DFT results

Task: estimate the rev-vdW-DF2 result for the band of the O-H stretch of hydrogen-bonded OH bonded to Si (the 2nd highest in wavenumber of 3 such; one mode per cell) at the reacting site after the step O-H* + Si(nPr)(OMe)3 → O-Si(OMe)3* + C3H8 on (101)-oriented alpha-cristobalite SiO2 with 4.9 Q3 Si-OH surface sites per nm² (supercell cross-section 1.6 nm²) (remark: not checked against measurements; the product may have lower forms).
Answer: infrared band strength per cell for out-of-plane polarisation 130 km/mol